the orthorhombic NiGe(010) surface [Pnma] (film 5.1 angstroms in thickness) was studied in r2SCAN+rVV10 (remark: doubtful: it includes the strain energy of another functional's geometry), where its surface energy γ equals 1.80 J/m². The (100) surface of Mn2Zr2CGe2 [I4/mmm] (3.8 Å film) was studied in HSE06 hybrid DFT (remark: doubtful: it includes the strain energy of another functional's geometry), where its surface energy γ equals 1.61 J/m². Within SevenNet-l3i5 (machine-learned potential), the Ba$_2$CaTaO$_6$(010) surface [C2/m] (film 5.9 angstroms in thickness) is found to have a surface energy γ of 0.89 J/m². Within HSE06 hybrid DFT, the ZnBi$_2$O$_4$(010) surface [C2/m] (film 8.5 angstroms in thickness) is found to have a surface energy γ of 0.55 J/m². Within DFT (PBEsol), the Mg$_2$SiO$_4$(010) surface [Fddd] (film 7.0 angstroms in thickness) is found to have a surface energy γ of 0.99 J/m². Within DFT (PBEsol), the Sc$_2$PdCu(110) surface [P4/mmm] (film 6.9 angstroms in thickness) is found to have a surface energy γ of 1.41 J/m². The (110) surface of Fe3Co2Pd [P4/mmm] (7.7 Å film) was studied in r2SCAN meta-GGA, where its surface energy γ equals 2.30 J/m². the MgPbSe$_2$(100) surface [C2/m] (film 4.0 angstroms in thickness) was studied in MS1 (remark: doubtful: it includes the strain energy of another functional's geometry), where its surface energy γ equals 0.28 J/m². Within DFT (PBEsol), the YCuAs$_2$(100) surface [I4/mmm] (film 3.9 angstroms in thickness) is found to have a surface energy γ of 1.15 J/m². Within MACE-MPA-0 (machine-learned potential), the VW$_4$Si$_3$(101) surface [I4/mcm] (film 10.7 angstroms in thickness) is found to have a surface energy γ of 2.30 J/m². The (010) surface of HgZnS2 [Pna21] (11.9 Å film) was studied in r2SCAN meta-GGA, where its surface energy γ equals 0.33 J/m². Within vdW-DF3-opt2, the BaPt$_2$As$_2$(100) surface [I4/mmm] (film 8.9 angstroms in thickness) (remark: doubtful: it includes the strain energy of another functional's geometry) is found to have a surface energy γ of 0.98 J/m². Within DFT-LDA, the NaLuSe$_2$(11$\bar{2}$0) surface [R$\bar{3}$m] (film 6.0 angstroms in thickness) (remark: doubtful: it includes the strain energy of another functional's geometry) is found to have a surface energy γ of 0.95 J/m². the Fe$_2$RhAu(100) surface [I4/mmm] (film 5.7 angstroms in thickness) was studied in PET-OMat-S (machine-learned potential), where its surface energy γ equals 1.94 J/m². Within DFT (PBEsol), the ordered Hg$_{0.5}$Zn$_{0.5}$O(11$\bar{2}$0) surface [R$\bar{3}$m] (film 4.8 angstroms in thickness) is found to have a surface energy γ of 0.50 J/m². Within r2SCAN+SOC, the BaZnGa(11$\bar{2}$0) surface [P6$_3$/mmc] (film 8.7 angstroms in thickness) is found to have a surface energy γ of 0.72 J/m².